With DFT (PBEsol), we obtain for the band of the Si-O stretch of OH bonded to Si (2 modes per cell) at the reacting site before the step O-H* + HfCl4 → O-HfCl3* + HCl on Si(100)-(2×1):H,OH (one of each per dimer, OH at the same end of every dimer in a row) (supercell cross-section 1.2 nm²) (remark: not checked against measurements; rough, from few k-points) an IR intensity per cell summed over both in-plane directions of 160 km/mol. With RPBE ΔSCF on r2SCAN+rVV10 geometries, we obtain for a surface Ir atom (bonded to 9 Ir, and to Cl of the adsorbate; 0.1 Å above the adsorbate-free surface's top heavy atom; one of 2 alike) beside intact adsorbed TiCl4 on adsorbate-free Ir(111) (coverage = 0.98/nm2) (remark: its lab check passed, but had no case like this) an Ir 4f7/2 core-electron binding energy (CEBE) from E_F on a scale anchored to one measured line of 60.60 eV and a ΔBE(Ir 4f7/2) vs. the substrate peak of -0.21 eV. Calculations on a neutral Mn atom interacting with a neutral Hf atom in vacuum (lowest electronic state located, positive if the negative end points away from Hf) with scalar-relativistic r2SCAN yield an electric dipole moment at an internuclear distance of 0.7 Å of 4.42 D, an electric dipole moment at an internuclear distance of 0.8 Å of 0.75 D, an electric dipole moment at an internuclear distance of 0.9 Å of 0.36 D, an electric dipole moment at an internuclear distance of 1 Å of 0.54 D, an electric dipole moment at an internuclear distance of 1.1 Å of 0.63 D and an electric dipole moment at an internuclear distance of 1.2 Å of 0.50 D. Calculations on Si-doped tetragonal ZrO₂ (P42/nmc) with 6.25% of the cation sites substituted (in-plane lattice fixed to the polar phase's (111) plane at +3% biaxial strain, most stable orientation of this phase, one Zr₃₀Si₂O₆₄ special quasirandom structure) with DFT-LDA (remark: not checked against measurements; the tetragonal cell is distorted, and is tetragonal only on average) yield a shortest axis of the pseudocubic unit cell of 5.046 Å, a middle pseudocubic lattice parameter of 5.128 Å and a longest pseudocubic lattice parameter of 5.175 Å. With transition-state theory on ωB97M-V//PBE0-D3(BJ), we obtain for the gas-phase reaction P(nPr)3 → PH(nPr)2 + propene (remark: not checked against measurements) a log10 of the HPL rate constant k∞ in s⁻¹ at 200 °C of -20.3, a log10 of the HPL rate constant k∞ in s⁻¹ at 300 °C of -14.3 and a log10 of the HPL rate constant k∞ in s⁻¹ at 400 °C of -10.1. Calculations on the reaction Hf(NMe2)3* → Hf(NMe2)2* + NMe2* (further dissociation; following Hf(NMe2)4 → Hf(NMe2)3* + NMe2*; the grafted Hf is bonded to three O of the surface) on adsorbate-free monoclinic ZrO₂(1̄11) (periodic surface cell, 1.33 nm²) with r2SCAN+rVV10 yield a d(N–Zr) at the TS (bond formed) of 2.22 Å, a transition-state interatomic distance of the Hf–N bond broken in the reaction of 3.00 Å and a lower bound on ν‡ (imaginary mode, absolute value) of 59 1/cm. Calculations on (Y, F) co-doped rutile TiO₂ with 1 Y replacing Ti and 1 F replacing O in 8 formula units (most stable of the configurations tested, unstressed, monoclinic Cm, axes as in ideal rutile with a ≤ b) with DFT-LDA (remark: the same calculation in PBEsol on the r2SCAN+rVV10 structure missed its lab check) yield an optical dielectric constant along the a axis of 6.26, an ion-clamped dielectric constant along b of 6.26 and a c-axis electronic dielectric constant of 7.06. With r2SCAN+rVV10, we obtain for a surface Ru atom (bonded to 6 Al and 4 Ru, and to 2 C of the adsorbate; 0.1 Å above the adsorbate-free surface's top heavy atom; one of 2 alike) beside intact adsorbed HfCp(NMe2)3 on bare RuAl(110) (coverage 1.00 per nm²) (remark: partly dissociated, with a bond stretched by over 18%; at best metastable, as a reacted form is lower) a minimum bond distance r_min(Ru–Al) of 2.54 Å, a largest bonded Ru–Al distance of 2.66 Å, a shortest Ru–Ru bond length of 2.99 Å, a longest Ru–Ru bond length of 3.07 Å, a shortest surface–adsorbate Ru–C distance of 2.18 Å and a max. Ru-C bond length (substrate-adsorbate) of 2.24 Å.